L10 MnPd in P4/mmm, +5.4% shear strain between [100] and [001] by DFT-PBE → net magnetic moment μ 0.00 μB per atom
trigonal niobium manganese silicide Nb5Mn5Si6 in P31m by DFT-PBE → net magnetic moment μ 0.58 μB per atom